## cesium rubidium oxide (CsRbO) [F-43m, no. 216], biaxial ε∥ = -0.5%, (001) plane
HSE06@PBE results
calculated Eg: 3.11 eV

## Ge2SbTe5Y [P3m1, no. 156], [0001] axis strained uniaxially by +2.4%
DFT (r2SCAN) results
calculated Eg: 0.59 eV

## W4S5Se3 [Pm], -1% biaxial strain in the (001) plane
HSE06@PBE results
calculated Eg: 1.32 eV

## AlGe2O6Ta [P4/mmm, no. 123], external pressure of 10 GPa
HSE06@PBE results
calculated Eg: 2.34 eV

## SeTeTi [P63mc, no. 186], same cell size and shape as MoSeTe
DFT (LDA) results
calculated Eg: 0.00 eV

## aluminium antimonide [P63/mmc, no. 194]
TPSS results
calculated Eg: 0.00 eV
experimental value: AlSb (F-43m): band gap 1.65 eV (300 K)

## cubic double perovskite Ba2CaMoO6, biaxial ε∥ = -1.5%, (001) plane
SCAN results
calculated Eg: 2.48 eV

## CLi2S3 [P63/mcm, no. 193]
DFT (PBE) results
calculated Eg: 0.00 eV